{"compound": "SbGaB2N4", "space_group": "#38", "system": "in the unit cell of AlGaB2N4", "method": "DFT-LDA", "density of states within about 0.2 eV of the Fermi level [states/eV per atom]": 0.181}
{"compound": "V4Ag5", "space_group": "#139", "system": "in the unit cell of V4Zn5", "method": "DFT (PBE)", "density of states within about 0.2 eV of the Fermi level [states/eV per atom]": 0.751}
{"compound": "Fe5Co", "space_group": "P-3m1", "method": "r2SCAN meta-GGA", "density of states within about 0.2 eV of the Fermi level [states/eV per atom]": 0.766, "spin polarisation near the Fermi level [%]": -65.74, "largest spin moment on one atom [μB]": 2.747}
{"compound": "V2SnSiH2", "space_group": "Pmm2", "system": "on the lattice of V2SnGeH2", "method": "DFT (PBE)", "density of states within about 0.2 eV of the Fermi level [states/eV per atom]": 0.530}
{"compound": "Zr2TiC3", "space_group": "Immm", "system": "on the lattice of Nb2TiC3", "method": "r2SCAN meta-GGA", "density of states within about 0.2 eV of the Fermi level [states/eV per atom]": 0.126}
{"compound": "InBiS2", "space_group": "#187", "system": "at 6 gigapascals", "method": "DFT (PBE)", "density of states within about 0.2 eV of the Fermi level [states/eV per atom]": 0.274, "mean Fermi velocity [10⁵ m/s]": 4.338}
{"compound": "Au7Cu3", "space_group": "#5", "system": "biaxial ε∥ = +3%, (100) plane", "method": "r2SCAN meta-GGA", "remark": "doubtful: the k-mesh, or the interpolation on it, may be too coarse", "density of states within about 0.2 eV of the Fermi level [states/eV per atom]": 0.329}
{"compound": "β-Sn", "method": "revTPSS", "density of states within about 0.2 eV of the Fermi level [states/eV per atom]": 0.457, "mean Fermi velocity [10⁵ m/s]": 13.20}
{"compound": "W2Ta", "space_group": "#164", "system": "in the unit cell of W2Mo", "method": "LDA (VWN)", "density of states within about 0.2 eV of the Fermi level [states/eV per atom]": 0.426}
{"compound": "Fe2Au3Ni3", "space_group": "Pmmm", "method": "DFT (PBE)", "density of states within about 0.2 eV of the Fermi level [states/eV per atom]": 1.188, "spin polarisation near the Fermi level [%]": -73.48, "largest spin moment on one atom [μB]": 2.903}
{"compound": "Cu2CrSnS4", "space_group": "I-42m", "method": "r2SCAN meta-GGA", "density of states within about 0.2 eV of the Fermi level [states/eV per atom]": 0.313, "spin polarisation near the Fermi level [%]": 99.83, "largest spin moment on one atom [μB]": 3.405}
{"compound": "TaWN2", "space_group": "#187", "method": "SCAN", "density of states within about 0.2 eV of the Fermi level [states/eV per atom]": 0.391, "mean Fermi velocity [10⁵ m/s]": 5.837}
{"compound": "Fe6GaSn", "space_group": "P-6m2", "method": "r2SCAN meta-GGA", "density of states within about 0.2 eV of the Fermi level [states/eV per atom]": 0.531, "spin polarisation near the Fermi level [%]": -28.74, "largest spin moment on one atom [μB]": 2.591}
{"compound": "MoTe2", "system": "2D sheet, -2% in-plane uniaxial strain perpendicular to the shortest lattice vector", "method": "DFT (PBEsol)", "remark": "doubtful", "density of states within about 0.2 eV of the Fermi level [states/eV per atom]": 0.164}
{"compound": "NbAg", "space_group": "#123", "system": "in the unit cell of NbRu", "method": "rSCAN", "density of states within about 0.2 eV of the Fermi level [states/eV per atom]": 0.914}
{"compound": "NbTi3Si4", "space_group": "#6", "method": "DFT-LDA", "density of states within about 0.2 eV of the Fermi level [states/eV per atom]": 0.458}